formula  symmetry  functional  mean atomic volume [Å³/atom]
hexagonal Al3CrY3Ge2  P-62m, No. 189  r2SCAN  20.0
monoclinic PuTl2SbTe4  P2/m, No. 10  r2SCAN+rVV10  34.6
tetragonal WTi2Mg  P4/mmm, No. 123  r2SCAN  17.8
tetragonal Ga8CuSc2  P4/mmm, No. 123  r2SCAN  16.7
tetragonal PdVTi2  P4/mmm, No. 123  r2SCAN  15.4
tetragonal Al2RhNi  P4/mmm, No. 123  r2SCAN  12.5
Ba2Ca3Sb4  P21/c  r2SCAN+rVV10  33.8
tetragonal In4Ag4Ba  P42/nmc, No. 137  r2SCAN  24.6
tetragonal IrNi2Ta2  P4/mbm, No. 127  r2SCAN  14.0
monoclinic MoTbO4Cl  C2/m, No. 12  r2SCAN  17.4
trigonal Ga2MoV3C2  P3m1, No. 156  r2SCAN  12.1
trigonal Co3HfSc2  P-3m1, No. 164  r2SCAN  15.6